DFT results

Q: What does r²SCAN give for hexagonal Ni₃Rb₂S₄ (P6₃/mmc)?
A: The mean Rb Bader volume is 29.0 Å^3, the mean Ni Bader volume is 13.7 Å^3 and the mean S Bader volume is 27.4 Å^3.

Q: What does r²SCAN+rVV10 give for CrSnV3Te8 (R3m)?
A: The modulus of elasticity in shear is 22.4 GPa, the Young's modulus is 57.4 GPa, the ν is 0.28, the volumetric mass density is 6.14 g/cm^3, the bulk modulus is 43.8 GPa and the universal anisotropic index is 0.36.

Q: What does r²SCAN give for VCrRuSi (F-43m)?
A: The mean V Bader volume is 9.4 Å^3, the mean Cr Bader volume is 10.8 Å^3, the mean Ru Bader volume is 16.9 Å^3 and the mean Si Bader volume is 12.9 Å^3.

Q: What does r²SCAN give for tetragonal Au₄Ba₂Ge₃Si (P-4m2)?
A: The n(Ge 4p) per atom summed over filled states is 3.2, the occupied Ge 4p band center relative to the Fermi level is -2.98 eV, the n(Si 3p) per atom summed over filled states is 3.1 and the occupied Si 3p band center relative to the Fermi level is -3.14 eV.

Q: What does r²SCAN + SOC give for LaPN2 (C2/c)?
A: The SOC-induced valence-band spin splitting is 0.00 meV, the k-linear spin-splitting coefficient of the valence band is 0.00 eV Å, the spin-splitting energy ΔE (CB) is 0.00 meV and the spin-splitting coefficient α for conduction electrons is 0.00 eV Å.

Task: estimate the r²SCAN result for Ra4AcIr3O12 (C2/m).
Answer: electron effective mass along the a axis 1.1 m₀ and conduction-band effective mass along b 4.3 m₀

Task: estimate the r²SCAN result for monoclinic Ca₃Pd₇Sb₄ (C2/m).
Answer: Fermi-level density of states g(EF) in the presence of SOC 0.39 per eV per atom

Task: estimate the r²SCAN+rVV10 result for monoclinic NbS₆Zr₂ (C2/m).
Answer: net magnetization 0.0 μB per atom

Q: What does r²SCAN give for tetragonal NNpOsP (P4/nmm)?
A: The mean Np Bader volume is 17.7 Å^3, the mean Os Bader volume is 17.5 Å^3, the mean P Bader volume is 16.3 Å^3 and the mean N Bader volume is 11.9 Å^3.

Task: estimate the r²SCAN result for ScMgPtAg (F-43m).
Answer: absorption cross section per particle volume (C_abs/V) for a small sphere immersed in water, 400 to 700 nm 29 μm²/μm³ and absorption cross section per particle volume (C_abs/V) for a small sphere immersed in water, 700 to 1350 nm 4.6 μm²/μm³

Q: What does r²SCAN give for MoRhIr2 (Ama2)?
A: The modulus of elasticity in shear is 183 GPa, the Young's modulus is 466 GPa, the ν is 0.27, the volumetric mass density is 17 g/cm^3, the bulk modulus is 343 GPa and the universal anisotropic index is 0.09.

Task: estimate the r²SCAN result for tetragonal As₂HfSi₂Ta (P4mm).
Answer: absorption cross section per particle volume (C_abs/V) for a small sphere immersed in water, 400 to 700 nm 7.4 μm²/μm³ and absorption cross section per particle volume (C_abs/V) for a small sphere immersed in water, 700 to 1350 nm 5.7 μm²/μm³